{"compound": "Hg3Zn3Se4Te2", "space_group": "Cm", "method": "GGA-PBEsol", "volume [Å³ per atom]": 27.4}
{"compound": "Y2Ni4AlGe3", "space_group": "P-4m2", "system": "+1.5% uniaxial strain along [100]", "method": "r2SCAN+rVV10", "density of states within about 0.2 eV of the Fermi level [states/eV per atom]": 0.577}